DFT results

According to r²SCAN+rVV10, C2H4 adsorbed on Si(111), with one H on each top Si atom (coverage 0.87 per nm², intact) (remark: at best metastable, as a reacted form is lower in r2SCAN+rVV10) has a net atoms-in-molecules (Bader) charge on the adsorbate of 0.00 e and an E_vac(after adsorption) − E_vac(before adsorption) of -0.02 eV. According to rev-vdW-DF2, Rh(CH3C(O)CHC(CH2)O)(acac) adsorbed on Rh(211) (acac: acetylacetonate) has a net QTAIM charge on the adsorbate of -0.70 e, a change in work function due to adsorption of one adsorbate per 1.78 nm² of -0.62 eV and a maximum harmonic vibrational wavenumber of the adsorbate of 3062 1/cm. According to r²SCAN+rVV10, Co2(CO)8 on the hydroxylated (0001) face of alpha-phase Al2O3 bearing 15.3 bridging OH nm⁻² (intact molecule, surface coverage 0.73 nm^-2) has a net atoms-in-molecules (Bader) charge on the adsorbate of -0.01 e and an E_vac(after adsorption) − E_vac(before adsorption) of -0.16 eV. At the r²SCAN+rVV10 level, (benzene)(1,3-cyclohexadiene)ruthenium adsorbed on amorphous SiO2 with 4.1 F per nm² (intact molecule, surface coverage 0.69 nm^-2) (remark: one small patch, and a learned potential made the glass; the surface is metastable, as it has a lower form) shows a net atoms-in-molecules (Bader) charge on the adsorbate of 0.04 e and an E_vac(after adsorption) − E_vac(before adsorption) of -0.27 eV. According to rev-vdW-DF2, H2 adsorbed on Ru(0001) with an O precoverage of 7.9 nm⁻² (supercell area of 1.02 nm²) has a net QTAIM charge on the adsorbate of 0.03 e, a work function change upon adsorption, ΔΦ of -0.10 eV and a maximum harmonic vibrational wavenumber of the adsorbate of 2969 1/cm. According to rev-vdW-DF2, cyclo[C(CH3)CH2CH2CH2CH2]* on Ir(111) has a net QTAIM charge on the adsorbate of -0.01 e, a change in work function due to adsorption of one adsorbate per 1.03 nm² of -0.95 eV and a maximum harmonic vibrational wavenumber of the adsorbate of 2994 1/cm. According to rev-vdW-DF2, MoBr3 adsorbed on Mo(110) with an I precoverage of 5.3 nm⁻² (supercell area of 1.12 nm²) (remark: the layer rearranges into a higher form than its reference, and a lower one may exist) has a net QTAIM charge on the adsorbate of -0.74 e, a work function change upon adsorption, ΔΦ of 0.80 eV and a maximum harmonic vibrational wavenumber of the adsorbate of 230 1/cm. At the rev-vdW-DF2 level, ZnF on W(110) (remark: some starts fell apart, so it may be short-lived) shows a net QTAIM charge on the adsorbate of -0.47 e, a change in work function due to adsorption of one adsorbate per 1.14 nm² of -0.18 eV and a maximum harmonic vibrational wavenumber of the adsorbate of 394 1/cm. At the r²SCAN+rVV10 level, SiH3(NMe2) adsorbed on fluorinated β-Ga2O3(010), with 2.9 terminal F and 8.7 bridging F per nm² (intact molecule, surface coverage 0.73 nm^-2) (remark: the surface is metastable, as it has a lower form) shows a net atoms-in-molecules (Bader) charge on the adsorbate of 0.45 e and an E_vac(after adsorption) − E_vac(before adsorption) of -0.81 eV. At the r²SCAN+rVV10 level, SiMe3(OEt) adsorbed on bare monoclinic WO3(001) (intact molecule, surface coverage 0.92 nm^-2) (remark: at best metastable, as a reacted form is lower in r2SCAN+rVV10) shows a net atoms-in-molecules (Bader) charge on the adsorbate of 0.07 e and an E_vac(after adsorption) − E_vac(before adsorption) of -0.76 eV. At the rev-vdW-DF2 level, Co(CH3NC(CH3)NCH2) adsorbed on Co/Si-terminated CoSi(100) precovered with 6.8 SiCl per nm² (supercell area of 1.17 nm²) (remark: the layer has a lower arrangement that the search missed) shows a net QTAIM charge on the adsorbate of -0.72 e, a work function change upon adsorption, ΔΦ of -0.62 eV and a maximum harmonic vibrational wavenumber of the adsorbate of 3064 1/cm. According to r²SCAN+rVV10, MeCHO adsorbed on bare Co(0001) (coverage 1.19 per nm², intact) has a net atoms-in-molecules (Bader) charge on the adsorbate of -0.57 e, an adsorption-induced work function change of -0.76 eV and an adsorbate spin magnetic moment from Hirshfeld partitioning (absolute value) of 0.07 Bohr magnetons.